First-principles data

formula, space group, case, method, remark, result
HfGeO₄, "I4₁/a, #88", "Ba(Hf), 1 of 4 replaced", MS1, -, computed maximum bandgap in the neighbourhood of the Fermi energy 3.630 eV; computed gap between the highest occupied and lowest unoccupied levels 0.000 eV
Ra₂AuO₃, "Immm, #71", "(001) surface, film thickness 13.4 Å", r2SCAN meta-GGA, -, work function 1.32 eV
Ti3VIn2, Amm2, -, rSCAN, doubtful: it includes the strain energy of another functional's geometry, formation energy referenced to the I4/mmm phases of V₂In and Ti₂In -18.60 meV atom⁻¹
Co₃Pd, "I4/mmm, #139", "(100) surface, film thickness 5.4 Å", HISS, doubtful: it includes the strain energy of another functional's geometry, E_surf 1.13 J/m^2
SrTa₄O₁₁, "P6₃22, #182", "S(O) (site 2 of 3), 1 of 22 replaced", TASK, -, computed maximum bandgap in the neighbourhood of the Fermi energy 3.626 eV; computed gap between the highest occupied and lowest unoccupied levels 3.626 eV
ordered Mg₀.₅Cd₀.₂₅Zn₀.₂₅Te, "Cm, #8", "Mg(Cd)×, 32 atoms/cell", r2SCAN meta-GGA, -, average outward breathing displacement of the defect's nearest neighbours -0.041 Å; largest displacement of a host atom 0.043 Å
ordered NaCl₀.₈Br₀.₂, "C2/m, #12", "(110) surface, film thickness 15.1 Å", HSE06 hybrid DFT, -, E_surf 0.36 J/m^2
MnBiSe₂I, "C2/m, #12", "Pb(Bi), 1 of 6 replaced", optB88-vdW+U, not the ground state, total spin moment per cell 29 Bohr magnetons; largest local spin magnetic moment μ_spin 4.534 Bohr magnetons
CrAlF6, R-3, "neutral Cu interstitial, 32-atom cell, from the pure elements", HSE06 hybrid DFT, doubtful: it includes the strain energy of another functional's geometry, defect formation energy 3.74 eV
BaPtIn₅, "P4/mmm, #123", "V(In)× (3-fold site), 28-site supercell, all Δμ = 0 relative to the elemental phases", DFT (PBEsol), -, defect formation energy 1.12 eV
Fr₂PtH₂, "I4/mmm, #139", "Co(Pt), 1 of 5 replaced", r2SCAN meta-GGA, -, unit-cell parameter a 4.516 Å; length of lattice vector c 13.64 Å; average nearest-neighbor distance at the 2-coordinate dopant site 1.601 Å; volume change per atom 0.036 %
Hf2CoNiSi2, R3m, "Sb substituting for Si (next to 3 Co and 1 Ni), 1 in 8", SevenNet-l3i5 (machine-learned potential), -, energy of substitution 0.53 eV
TiTa₅C₃, "R3, #146", "V(Ti)×, 36 atoms/cell", r2SCAN+D3(BJ), -, density of states N(E) averaged over approximately E_F ± 0.4 eV 0.448 states/eV per atom
AsP3, -, "Se substituting for As in a sheet, 1 in 12", TASK, doubtful, conduction band minimum below the vacuum level 4.25 eV
TiCo₃, "R3̄m, #166", "(0001) surface, film thickness 6.1 Å", BEEF-vdW, doubtful, work function 4.93 eV
InBi₂Te₄, "R3̄m, #166", "Te(In)×, 28-site supercell, all Δμ = 0 relative to the elemental phases", HSE06+D3(BJ), doubtful: it includes the strain energy of another functional's geometry, defect formation energy 1.38 eV
Pt₄Ag₅, "I4/mmm, #139", -, r2SCAN meta-GGA, -, computed band gap E_g 0.00 eV
InGa₂As₃, "P31m, #157", "S(As) (next to 4 Ga), 1 of 18 replaced", r2SCAN meta-GGA, "doubtful: the k-mesh, or the interpolation on it, may be too coarse", average nearest-neighbor distance at the 4-coordinate dopant site 2.531 Å; volume change per atom 0.712 %
Sr₃Ag₉Zn₂, "Immm, #71", -, HSE06 hybrid DFT, -, E_f -0.18 eV atom⁻¹
La₃SbO₇, "Cmcm, #63", "V(La)× (7-fold site), 44 atoms/cell", HSE06 hybrid DFT, -, computed maximum bandgap in the neighbourhood of the Fermi energy 2.425 eV; computed gap between the highest occupied and lowest unoccupied levels 1.758 eV; total spin moment per cell 3 Bohr magnetons; largest local spin magnetic moment μ_spin 0.894 Bohr magnetons
FrLiWO4, I-4, "neutral W vacancy, 28-atom cell", HSE06 hybrid DFT, doubtful: the cell's symmetry or starting geometry may have kept it from a lower structure, computed maximum bandgap in the neighbourhood of the Fermi energy 3.189 eV; computed gap between the highest occupied and lowest unoccupied levels 3.189 eV; total spin moment per cell 6 Bohr magnetons; largest local spin magnetic moment μ_spin 1.290 Bohr magnetons
ilmenite-type NiTiO₃, -, -, N12, not the ground state, computed maximum bandgap in the neighbourhood of the Fermi energy 0.882 eV; computed gap between the highest occupied and lowest unoccupied levels 0.882 eV
AuCu₃Al₂, "I4₁/amd, #141", -, r2SCAN meta-GGA, -, unit-cell parameter a 3.738 Å; length of lattice vector c 23.05 Å; calculated density 9.109 g/cm3; average nearest-neighbor distance 2.600 Å; shortest interatomic distance d_min 2.522 Å
BaPd₄Ge₄, "I4/m, #87", "(101) surface, film thickness 8.3 Å", optB86b-vdW, -, density of states N(E) averaged over approximately E_F ± 0.2 eV 0.412 states/eV per atom